DFT results

| Formula | Space group | System | Functional | Remark | Result | experimental value |
|---|---|---|---|---|---|---|
| hexagonal W<sub>2</sub>CSi | #187 | - | SCAN | - | average DOS within approximately ±0.4 eV of the Fermi level 0.361 states/eV per atom | - |
| trigonal Cd<sub>2</sub>STe | #156 | (11-20) slab, 6.5 Å slab | GGA-PBEsol | - | conduction band minimum below the vacuum level 3.84 eV | - |
| FeSe | P4/nmm | sheet, 3 layers | rev-vdW-DF2 | doubtful | cleaving energy 0.39 J/m^2 | - |
| rhombohedral Si<sub>2</sub>GeSn | #160 | (11-20) slab, H-terminated 4.1 Å slab | GGA-PBEsol | - | E<sub>surf</sub> with the bulk solid and H<sub>2</sub> molecules as reference states 0.202 J/m^2 | - |
| orthorhombic ZnAgCa<sub>2</sub> | #38 | (010) slab, 4.0 Å slab | GGA-PBE | doubtful: it includes the strain energy of another functional's geometry | surface energy γ 0.86 J/m^2 | - |
| InGa7Se8 | P3m1 | neutral Se vacancy (site 1 of 8), 48-atom cell, from the pure elements | PET-OMat-S+D3(BJ) (machine-learned potential) | - | ΔE<sub>f</sub> 2.85 eV | - |
| MgAg3 | - | (111) film, about 7 Å thick, with Pb for the outermost Mg | LDA | doubtful | workfunction 4.44 eV | - |
| cubic iron | #225 | (110) slab, 10.8 Å slab | revPBE | doubtful | workfunction 4.29 eV | Fe (phase not stated): work function = 4.5 eV (single crystal, (110) face, stepped surface) |
| AsP | C2 | sheet, 1 layer | HSEsol | - | conduction band minimum below the vacuum level 3.74 eV | - |
| trigonal GaInSc<sub>2</sub>O<sub>6</sub> | #164 | (10-10) slab, 5.8 Å slab | GGA-PBEsol | - | surface energy γ 0.97 J/m^2 | - |
| SnGeO4 | Pmn21 | Sb substituting for Sn, 1 in 4 | PBE+D3(BJ) | - | calculated width of the largest electronic gap close to E<sub>F</sub> 0.487 eV; calculated gap between the highest occupied and lowest unoccupied levels 0.000 eV | - |
| trigonal SnTiS<sub>3</sub>Te | #156 | neutral vacant Ti site (VTi), 24-atom supercell | optB88-vdW | - | average DOS within approximately ±0.4 eV of the Fermi level 0.192 states/eV per atom | - |